| crystal | space group | case | method | remark | calculated E_gap [eV] | experiment |
|---|---|---|---|---|---|---|
| MnCo4Te6 | R-3, #148 | -3% (0001) biaxial strain | DFT (PBEsol) | not the ground state | 0.0 | - |
| UGe3 | Pm-3m, #221 | - | WC | - | 0.0 | band gap 0 eV (a metal, no gap) |
| Ni3O8 | R-3, #148 | - | hybrid DFT (HSE06) | - | 0.0 | - |
| FePd2Se2 | Ibam, #72 | uniaxial [010] strain of -2.4%, laterally clamped | DFT (r2SCAN) | - | 0.0 | - |
| Ba3Zn2Sn4 | C2/m, #12 | +2% biaxial strain in (001), no Poisson relaxation | optB88-vdW | - | 0.0 | - |
| nickel nitride | P6322, #182 | +3% (10-10) biaxial strain | HISS | - | 0.0 | - |
| Mn2Co3Si | Cmmm, #65 | +1.5% (001) biaxial strain | PBEsol+DMFT | - | 0.0 | - |
| cesium hexafluoronickelate(IV) | Fm-3m, #225 | - | DFT (PBEsol) | - | 1.6 | - |
| stannic oxide | I4/m, #87 | - | DFT (PBEsol) | - | 1.9 | SnO2 (phase not stated): band gap 3.6 eV (bulk, approximate) |
| monoclinic HfO2 | P21/c | -2.25% biaxial strain in the (001) plane | GW (G0W0 from PBE) | - | 5.7 | unstrained HfO2 (monoclinic, P21/c): band gap 5.8 eV |
| HfTiCo2B6 | C2/m, #12 | - | DFT (PBEsol) | - | 0.0 | - |
| rhenium(VI) oxytetrafluoride | C2/c, #15 | - | rev-vdW-DF2 | - | 0.8 | - |
| LaIn2O4 | Cmcm, #63 | - | vdW-DF-cx | - | 0.0 | - |
| PdFeOTe | Pmmn, #59 | ↑↑↓↓ spin order | optB86b-vdW | - | 0.0 | - |
| Al2SSe2 | Cc, #9 | - | hybrid DFT (HSE06) | - | 3.7 | - |
| Sr2Sn3O8 | C2/m, #12 | - | hybrid DFT (HSE06) | - | 4.1 | - |
| NiPd3 | Cmmm | - | hybrid DFT (HSE06) | - | 0.0 | - |
| Mo3Pt12Al | P4/mmm, #123 | keeping the Cr3Pt12Al lattice | hybrid DFT (HSE06) | - | 0.0 | - |
| sodium hydrogen selenide | P21/m, #11 | +1.5% shear deformation between [001] and [010] | optB86b-vdW | - | 2.5 | - |
| C10H10O4Se2 | P-1, #2 | - | TPSSh | - | 3.6 | - |
| LiOsCl6 | R-3m, #166 | at 1 GPa | hybrid DFT (HSE06) | - | 1.7 | - |
| Pd7Al3 | C2/m | -0.8% biaxial strain in the (010) plane | DFT (PBEsol) | - | 0.0 | - |
| Sr5N2Se2 | C2/m, #12 | +3% biaxial strain in (001), no Poisson relaxation | hybrid DFT (HSE06) | - | 1.5 | - |
| hexagonal InGaO3 | - | +2.25% shear deformation between [1-100] and [0001] | M06-HF | - | 11.3 | unstrained InGaO3 (β-Ga2O3 type, C2/m): band gap 3.3 eV (approximate) |